DFT results

With GGA-PBE, we obtain for Ni (nickel) [Fm-3m] a density of states N(E) averaged over approximately EF ± 0.2 eV of 1.605 states/eV per atom, an average vF of 2.928 10⁵ m/s, a DOS spin polarization near EF of -78.96 % and a largest atomic spin magnetic moment of 0.648 Bohr magnetons. When it is measured, the ordered moment is 0.6 μB (fcc, for Ni, 0 K, neutron diffraction).

With r²SCAN, we obtain for beta′-AgZn [Pm-3m] (+1% axial strain in the [111] direction) a density of states N(E) averaged over approximately EF ± 0.2 eV of 0.236 states/eV per atom, an average vF of 15.18 10⁵ m/s, an energy relative to the unstrained structure of 0.836 meV/atom and a uniaxial stress (tension positive) of 1.679 GPa.

Calculations on Co2InNi [Cmmm] with GGA-PBEsol yield a density of states N(E) averaged over approximately EF ± 0.2 eV of 1.565 states/eV per atom, an average vF of 1.863 10⁵ m/s, a DOS spin polarization near EF of -75.08 % and a largest atomic spin magnetic moment of 1.169 Bohr magnetons.

Calculations on AlLa2O6Ru [P4/mmm] with LDA yield a density of states N(E) averaged over approximately EF ± 0.2 eV of 0.352 states/eV per atom.

With GGA-PBE, we obtain for ZrNbN2 [Pmm2] a density of states N(E) averaged over approximately EF ± 0.2 eV of 0.529 states/eV per atom and an average vF of 3.316 10⁵ m/s.

With r²SCAN, we obtain for Al3Ru3Ti2 [P-4m2] (+1.6% equibiaxial strain in (100)) a density of states N(E) averaged over approximately EF ± 0.2 eV of 0.471 states/eV per atom.

Calculations on Ge5SiC2 [R3m] (+2% biaxial strain in the (0001) plane, other dimensions held) with GFN1-xTB (tight binding) yield a density of states N(E) averaged over approximately EF ± 0.2 eV of 0.090 states/eV per atom, an energy relative to the unstrained structure of 9.369 meV/atom and a direction-averaged in-plane stress σip (positive for tension) of 3.950 GPa.

Calculations on a nanosheet of Ga2Se2Te (lattice fixed to that of Sb2Se2Te) with r²SCAN yield a density of states N(E) averaged over approximately EF ± 0.2 eV of 0.588 states/eV per atom.

With WC, we obtain for In2STe [R-3m] a density of states N(E) averaged over approximately EF ± 0.2 eV of 0.514 states/eV per atom and an average vF of 6.851 10⁵ m/s.

With GGA-PBEsol, we obtain for CaO6Ru2Sr [P4/mmm] (remark: doubtful) a density of states N(E) averaged over approximately EF ± 0.2 eV of 0.507 states/eV per atom and a largest atomic spin magnetic moment of 0.874 Bohr magnetons.

Calculations on Hf4N5Zr [R-3m] with r²SCAN yield a density of states N(E) averaged over approximately EF ± 0.2 eV of 0.318 states/eV per atom.

Calculations on AgSn2 [Fm-3m] with GGA-PBEsol (remark: doubtful) yield a density of states N(E) averaged over approximately EF ± 0.2 eV of 0.534 states/eV per atom and an average vF of 10.21 10⁵ m/s.